DFT results

Compound  Space group  System  Functional  Result
BaSrMnSnO6  P3m1  -  PBE+U  largest local spin magnetic moment μ_spin 2.987 μ_B
RbNbF3  Pm-3m  at 4 GPa  GGA-PBEsol  N(E) within ~0.2 eV of EF 1.133 states/eV per atom